We ran HSE06 on the (100) surface of K2MoO3S in C2/m (top layer K, then O, from the bulk band edges) and found that its ionization potential is 4.71 eV.

When the (103) surface of BaMn2Bi2 in I4/mmm (top layer Mn, then Bi, from the bulk band edges) is calculated with HSE06, the ionization potential is 3.89 eV.

When the (110) surface of CuGaSiSe4 in I-4 (top layer half a layer of SiSe2, then CuGaSe2, from the bulk band edges) is calculated with HSE06, the ionization potential is 6.51 eV.

We ran r2SCAN on the (0001) surface of Cs2TcF6 in P-3m1 (top layer Cs, then 3 F, from the bulk band edges) and found that its ionization potential is 5.37 eV.